cubic AuPbBi (space group F-43m, no. 216) by r²SCAN => E$_{form}$ -0.04 eV atom⁻¹